formula; symmetry; system; theory; remark; result
wurtzite GaN; P6_3mc, No. 186; pair made of a scandium-for-gallium substitution and hydrogen in an interstitial position, net spin 1 μB at charge 0 and 0 μB at charge -1; HISS; "one charge is never the lowest (negative U); the pair isn't bound at some charges; such values missed their lab check"; "photoluminescence linewidth at 0 K for recombination of a conduction-band electron with the defect in charge state 0 0.61 eV; emission bandwidth at 0 K for hole capture by a center of charge -1 0.46 eV"
m-HfO2; -; copper in an interstitial position, net spin 1 μB at charge 0 and 0 μB at charge -1; r²SCAN; "one charge is never the lowest (negative U); the host also self-traps holes; such values missed their lab check"; emission bandwidth at 0 K for hole capture by a center of charge -1 0.49 eV
β-Si3N4; -; platinum-for-silicon substitution, net spin 1 μB at charge -1 and 0 μB at charge -2; HSE06; "the spin is unsure; such values missed their lab check"; "photoluminescence linewidth at 0 K for recombination of a conduction-band electron with the defect in charge state -1 0.46 eV; emission bandwidth at 0 K for hole capture by a center of charge -2 0.49 eV"
4H-SiC; -; cadmium-for-silicon substitution, on the hexagonal site of Si, net spin 3 μB at charge +1 and 2 μB at charge 0; DD-r²SCAN; such values missed their lab check; photoluminescence linewidth at 0 K for recombination of a conduction-band electron with the defect in charge state +1 0.35 eV
diamond cubic Si; -; substitutional platinum, net spin 0 μB at charge 0 and 1 μB at charge -1; DD-r²SCAN; "the spin is unsure; such values missed their lab check"; photoluminescence linewidth at 0 K for recombination of a conduction-band electron with the defect in charge state 0 0.11 eV
quartz (SiO2); P3_221, No. 154; gold in an interstitial position, net spin 1 μB at charge +2 and 0 μB at charge +1; HSE06; such values missed their lab check; photoluminescence linewidth at 0 K for recombination of a conduction-band electron with the defect in charge state +2 0.61 eV